DFT results

According to r²SCAN, L12 TiZn3 (Pm-3m) has a Drude plasma energy ħΩ_p of 3.85 eV, a Fermi velocity v$_F$ (rms) of 3.70 ×10⁵ m/s and a resistivity–mean free path product (ρλ) of 13.4 ×10⁻¹⁶ Ω m². According to r²SCAN, TaAgAl2 (P4/mmm) has a Drude plasma energy ħΩ_p of 4.29 eV, a Fermi velocity v$_F$ (rms) of 6.72 ×10⁵ m/s, a resistivity–mean free path product (ρλ) of 18.9 ×10⁻¹⁶ Ω m², a min. plasma freq. of 4.01 eV, a maximum plasma energy ħω_p of 4.42 eV and a resistivity–mean free path product along the best axis of 17.7 ×10⁻¹⁶ Ω m². At the r²SCAN level, tetragonal ordered LaAu$_2$Ge$_{0.5}$Si$_{1.5}$ (P-4m2, #115) shows a Drude plasma energy ħΩ_p of 4.27 eV, a Fermi velocity v$_F$ (rms) of 6.72 ×10⁵ m/s, a resistivity–mean free path product (ρλ) of 20.1 ×10⁻¹⁶ Ω m², a min. plasma freq. of 3.02 eV, a maximum plasma energy ħω_p of 4.78 eV and a resistivity–mean free path product along the best axis of 16.4 ×10⁻¹⁶ Ω m². According to r²SCAN, tetragonal NiPdAu$_2$ (P4/mmm, #123) has a Drude plasma energy ħΩ_p of 3.89 eV, a Fermi velocity v$_F$ (rms) of 3.66 ×10⁵ m/s, a resistivity–mean free path product (ρλ) of 13.7 ×10⁻¹⁶ Ω m², a min. plasma freq. of 3.18 eV, a maximum plasma energy ħω_p of 4.20 eV and a resistivity–mean free path product along the best axis of 11.6 ×10⁻¹⁶ Ω m². At the r²SCAN level, orthorhombic LaCu$_2$Sn (Pmmn, #59) shows a Drude plasma energy ħΩ_p of 4.03 eV, a Fermi velocity v$_F$ (rms) of 5.62 ×10⁵ m/s, a resistivity–mean free path product (ρλ) of 17.9 ×10⁻¹⁶ Ω m², a min. plasma freq. of 2.83 eV, a maximum plasma energy ħω_p of 4.54 eV and a resistivity–mean free path product along the best axis of 14.6 ×10⁻¹⁶ Ω m². According to r²SCAN, rhombohedral Sc$_2$SnS (R-3m, #166) has a Drude plasma energy ħΩ_p of 3.74 eV, a Fermi velocity v$_F$ (rms) of 4.27 ×10⁵ m/s, a resistivity–mean free path product (ρλ) of 16.7 ×10⁻¹⁶ Ω m², a min. plasma freq. of 2.63 eV, a maximum plasma energy ħω_p of 4.18 eV and a resistivity–mean free path product along the best axis of 13.9 ×10⁻¹⁶ Ω m². According to r²SCAN, hexagonal Zr$_5$PdBi$_3$ (P6$_3$/mcm, #193) has a Drude plasma energy ħΩ_p of 2.87 eV, a Fermi velocity v$_F$ (rms) of 3.31 ×10⁵ m/s, a resistivity–mean free path product (ρλ) of 22.1 ×10⁻¹⁶ Ω m², a min. plasma freq. of 1.89 eV, a maximum plasma energy ħω_p of 4.18 eV and a resistivity–mean free path product along the best axis of 10.8 ×10⁻¹⁶ Ω m². At the r²SCAN level, rhombohedral Sr$_2$Ag$_6$Ga$_3$ (R-3c, #167) shows a Drude plasma energy ħΩ_p of 2.91 eV, a Fermi velocity v$_F$ (rms) of 5.03 ×10⁵ m/s, a resistivity–mean free path product (ρλ) of 31.6 ×10⁻¹⁶ Ω m², a min. plasma freq. of 2.64 eV, a maximum plasma energy ħω_p of 3.03 eV and a resistivity–mean free path product along the best axis of 30.2 ×10⁻¹⁶ Ω m².